Computed values

At the MS1 level, BaCu$_2$P$_2$ (I4/mmm, tetragonal) shows a calculated band gap E$_g$ of 0.00 eV.
At the DFT-LDA level, c-BN shows a frequency of the highest optical mode at Γ in the computed cell of 1169 cm-1.
At the DD-r²SCANH level, ordered Cd$_{0.5}$Mg$_{0.5}$S$_{0.5}$Se$_{0.5}$ (R3m, rhombohedral) (-1.5% biaxial strain in the (0001) plane) shows a calculated band gap E$_g$ of 2.70 eV.
At the GGA-PBEsol level, ZrAuAg$_2$ (I$\bar{4}$m2, tetragonal) shows a formation energy of -0.25 eV per atom.
According to r2SCAN meta-GGA, GaNbO$_4$ (I$\bar{4}$, tetragonal) has a lowest optical phonon frequency at Γ (imaginary shown as negative) of 14.54 cm-1.
At the MACE-MPA-0 (machine-learned potential) level, Ba$_2$CaAl (P4mm, tetragonal) shows an elastic stiffness constant C$_{44}$ of 10.37 GPa, a Hill-averaged Poisson ratio of 0.240, an aggregate compressional wave velocity V$_P$ of 2.916 km/s, a polycrystalline shear wave velocity of 1.706 km/s and a Debye temperature (elastic) of 160.7 K.
According to GGA-PBEsol, Sc2MoAl5 (I4mm) has a V/N of 16.8 Å³ per atom.
According to PET-OMAD-S (machine-learned potential), Ca2PtH4 (I4/mmm) (remark: without LO-TO splitting) has a highest-frequency Γ mode without LO–TO splitting of 2009 cm-1.